Q: What does WC give for PbSn (Pmma, No. 51) (remark: without LO-TO splitting)?
A: The top zone-centre optical mode is 167 cm⁻¹.

Task: estimate the mBJ result for ScAlBN3 (P3m1, No. 156) (using the GaAlBN3 cell parameters).
Answer: computed electronic band gap 3.96 eV

Q: What does PBE+U give for CuFCl (F-43m, No. 216)?
A: The volume is 14.9 Å^3/atom.

Task: estimate the optB88-vdW result for SrCd2As2 (P-3m1, No. 164) (+1% uniaxial strain parallel to [1-100]) (remark: doubtful: the differences between the cells may be largely numerical noise or rounding).
Answer: lowest zone-center optical phonon frequency (negative if imaginary) 58.23 cm⁻¹